Calculated properties

Task: estimate the WC result for a neutral Zr vacancy in Ba2ZrSnO6 in P4/mmm (40-atom cell, from the pure elements) (remark: doubtful: it includes the strain energy of another functional's geometry).
Answer: defect formation energy 16.3 eV

Task: estimate the PBE0@PBE result for a sheet of CdPb3O4 in P4mm (2 layers).
Answer: computed smallest direct gap 3.233 eV

Q: What does r2SCAN meta-GGA give for IrSi<sub>2</sub>Ti (010) in P2<sub>1</sub>/m, monoclinic (4.0 Å thick)?
A: The work function is 4.9 eV.

Task: estimate the DFT-LDA result for ordered Cd<sub>0.5</sub>Hg<sub>0.5</sub>S<sub>0.5</sub>Se<sub>0.5</sub> (11-20) in R3m, rhombohedral (6.3 Å thick).
Answer: ionization energy 5.7 eV

Task: estimate the r²SCAN+rVV10 result for ordered In<sub>0.5</sub>Al<sub>0.5</sub>Sb (11-20) in R3m, rhombohedral (11.4 Å thick).
Answer: computed smallest direct gap 0.947 eV

Task: estimate the r2SCAN meta-GGA result for the (010) surface of NiCuAl2 in Cm (5.8 Å film) (remark: doubtful: it includes the strain energy of another functional's geometry).
Answer: surface energy 1.9 J/m2

Q: What does DFT-LDA give for a neutral W-on-Mo antisite defect (next to 6 S) in ordered Mo<sub>0.5</sub>W<sub>0.5</sub>S<sub>1.5</sub>Se<sub>0.5</sub> in P3m1, trigonal (36 atoms per supercell)?
A: The computed widest gap near the Fermi level is 0.654 eV and the computed gap between filled and empty levels is 0.654 eV.

Q: What does DFT (PBE) give for a neutral Ga vacancy in InAlGaN3 in Pmm2 (24-atom cell)?
A: The mean outward shift of the defect site's first shell of neighbours is 0.257 Å and the largest shift of a host atom is 0.346 Å.

In experiments on GeSb2Te4 (R-3m), the formation enthalpy is -79.14 kJ/mol (layered tetradymite-like, 298 K, silver-saturated, extrapolated from 455-505 K, EMF of galvanic cells).
Q: What does DFT (PBE) give for GeSb<sub>2</sub>Te<sub>4</sub> in R-3m, rhombohedral (remark: doubtful: it includes the strain energy of another functional's geometry)?
A: The energy of formation is 0.0 eV/atom.

Q: What does DFT (PBE) give for Cl<sub>2</sub>ITl<sub>3</sub> in P-6m2, hexagonal?
A: The elastic constant C13 is 13.53 GPa, the elastic constant C33 is 31.25 GPa and the elastic constant C44 is 6.90 GPa.

Task: estimate the r2SCAN meta-GGA result for a sheet of BiSbS3 in P21/m (2 layers) (remark: doubtful).
Answer: hole mass (harmonic mean over directions) 1.285 m_e

Task: estimate the DFT-LDA result for GeTe3S in Cm.
Answer: density of states within about 0.2 eV of the Fermi level 0.295 states/eV per atom